anatase O2Ti, N_O–Al_Ti, charge +1, spin 1/2, about Cs symmetry, nucleus: Al with 4 O at 1.77 to 1.89 Å and 1 N at 1.88 Å, part of the defect, 1.88 Å from the atom with the most spin by r²SCAN on HSE06 geometries (remark: the isotropic part lacks core polarization) -> a_iso(²⁷Al) -25.0 MHz, ²⁷Al anisotropic hyperfine constant b (A∥ = a + 2b) 0.67 MHz
the gas-phase protolysis WO(CH3O)F3 + CH3OH → WO(CH3O)2F2 + HF by PBE0-D3(BJ)//ωB97X-D3(BJ) (remark: the same calculation in ωB97M-V missed its lab check on transition metals' reaction enthalpies) -> enthalpy change of the reaction at 298 K 9.5 kJ mol⁻¹
3C-GaP, C_i defect, q = +1, 1 unpaired spin, defect density 1e20 cm⁻³, RTA at 300 K without phonon-carrier scattering by HSE06 (partly with r²SCAN force constants) + T-matrix and Boltzmann transport (remark: the same calculation in r2SCAN missed its lab check on dopants that give free carriers; the defect's scattering is probably a little low; leaves out scattering by the defect's spin or reorientation; from a small supercell, whose images affect the defect strongly) -> frequency below which phonons contribute 50% of κ_L 1.4 THz, mean free path below which phonons carry 50% of the heat 580 nm
hexagonal La2O3 (space group P-3m1), Zr on La's site next to interstitial O, charge -1, atom: O with 1 Zr at 1.94 Å, 1 O at 2.42 Å and 3 La at 2.53 Å, part of the defect by HSE06 ΔSCF on r²SCAN geometries (remark: such values missed their lab check) -> ΔE_B(O 1s) relative to the perfect-crystal O site average -0.43 eV